Computed values

PBEsol run on Ni2 Sb1 Te2 (R3m) finished: resistivity at 300 K = 28.3 μΩ cm
PBEsol run on Zr2InC MAX phase finished: resistivity at 300 K = 14.7 μΩ cm
PBEsol run on LaRhH3 (Pm-3m) finished: resistivity at 300 K = 15.4 μΩ cm
r2SCAN run on Ba3Ge2C6H3 (R3m) finished: resistivity at 300 K = 17.8 μΩ cm
r2SCAN run on Au1 C1 V2 (P63/mmc) finished: resistivity at 300 K = 17.9 μΩ cm
r2SCAN run on Mg4As2N (I4/mmm) finished: resistivity at 300 K = 61.7 μΩ cm
PBEsol run on In1 Na1 Pd2 (I4/mmm) finished: resistivity at 300 K = 4.5 μΩ cm
PBEsol run on C1 Sn1 Ti2 (P-6m2) finished: resistivity at 300 K = 14.4 μΩ cm